When NiIr2Ge4 [C2/m] is calculated with DFT (r2SCAN), the heat of formation is -0.24 eV/atom.